Computed values

1. pyrite-type rhodium ditelluride, compare: structure: RPBE against the same structure relaxed again RPBE energy relative to the lower-energy structure reported for its trial 36 meV/atom